Calculated properties

SrCuCl4 in I4/mcm by HSE (remark: not the ground state; without LO-TO splitting) → highest Γ-point phonon frequency 287 cm-1
Ca3Ag2Si in P4/mmm by GGA-PBEsol (remark: without LO-TO splitting) → highest Γ-point phonon frequency 241 cm-1